1. RhPtNiAl$_3$ (P4mm): PET-OMat-S (machine-learned potential) E$_f$ -0.88 eV atom⁻¹
2. Mg4RhAu3 (Im-3m): LDA E$_f$ -0.61 eV atom⁻¹
3. WMoC (I-4m2): LDA E$_f$ -0.09 eV atom⁻¹
4. Ti2CS (P63/mmc): PET-OMat-S (machine-learned potential) E$_f$ -1.28 eV atom⁻¹
5. LaB$_6$ (Pm-3m): PBE E$_f$ -0.56 eV atom⁻¹; vs measured: formation enthalpy = -400.4 kJ/mol, or -0.5928 eV/atom (298 K, solution calorimetry in Pt)
6. Al4P3As (P-4m2): PET-MAD-S 1.6 (machine-learned potential) E$_f$ -0.70 eV atom⁻¹
7. Nb2W2C3 (I4/mmm): PBEsol E$_f$ -0.25 eV atom⁻¹
8. HfCu$_2$In (Fm-3m): PBEsol E$_f$ -0.21 eV atom⁻¹
9. TiAl$_2$ (I4/mmm): r²SCAN E$_f$ -0.29 eV atom⁻¹
10. WMoN$_2$ (P3m1): PBEsol E$_f$ -0.25 eV atom⁻¹
11. TaAlRu$_2$ (P4/mmm): PBE E$_f$ -0.66 eV atom⁻¹
12. TaNbGe (P3m1): PBEsol E$_f$ 0.01 eV atom⁻¹
13. Si$_3$HfCN$_3$ (P4mm): PBEsol (remark: doubtful) E$_f$ -0.46 eV atom⁻¹
14. K$_4$Cl$_3$F (Pm-3m): PBE E$_f$ -2.11 eV atom⁻¹
15. Hf$_2$ZrCN$_2$ (P3m1): LDA (remark: doubtful: it includes the strain energy of another functional's geometry) E$_f$ -1.80 eV atom⁻¹
16. rhombohedral NaN$_3$, R-3m before relaxation: r²SCAN (remark: doubtful) E$_f$ -0.18 eV atom⁻¹; vs measured: formation enthalpy = 0.0562 eV/atom (298.15 K)